r2SCAN+rVV10 gives the reaction AlCl3 → AlCl2* + Cl* at a full inhibitor layer of aniline (bound by aniline → C6H6N* + ½ H2; 1.9 per nm²) on clean Ru(0001) (1.57 nm² supercell) (remark: an unconfirmed saddle) a reacting Al-Cl distance at the transition state of 2.81 Å, a reacting Al-Ru distance at the transition state of 3.42 Å and a reacting Cl-Ru distance at the transition state of 2.74 Å.

r2SCAN+rVV10 gives the reaction AlCl3 → AlCl2* + Cl* at a full inhibitor layer of aniline (bound by aniline → C6H6N* + ½ H2; 2.0 per nm²), less one molecule per cell, on clean W(110) (1.48 nm² supercell) a reacting Al-Cl distance at the transition state of 2.64 Å, a reacting Al-W distance at the transition state of 2.75 Å and a reacting Cl-W distance at the transition state of 2.54 Å.